Simulation summary

formula; space group; theory; result
Mg2NiIn2; Ibam; DFT-r2SCAN; "imaginary part of the interband dielectric function at 0.5 eV 114; imaginary part of the interband dielectric function at 0.75 eV 64; imaginary part of the interband dielectric function at 1 eV 39; imaginary part of the interband dielectric function at 1.25 eV 26; imaginary part of the interband dielectric function at 1.5 eV 19; imaginary part of the interband dielectric function at 2 eV 17"
SnTiHfO6; P42nm, no. 102; DFT-r2SCAN; "m*_DOS (electrons) 1.5 m_0; conduction band effective density of states Nc at 300 K 4.7e+19 cm⁻³; CB1–CB2 separation 0.59 eV; hole mass 1.9 m_0; effective hole mass for density of states calculations 1.8 m_0; valence band effective density of states Nv at 300 K 6.2e+19 cm⁻³"